Calculations on substitutional Cl (Cl_Cu) in Cu [Fm-3m] with r2SCAN + defect scattering theory yield a residual resistivity increase per at.% of defects, dilute limit of 8.80 μΩ cm per at.%. Calculations on MoO2(NH)Br2 adsorbed on Mo/N-terminated β-Mo2N(001) with rev-vdW-DF2 (remark: some starts fell apart, so it may be short-lived) yield a N–H bond distance in the adsorbate of 1.02 Å and a Mo–O bond distance in the adsorbate of 1.89 Å.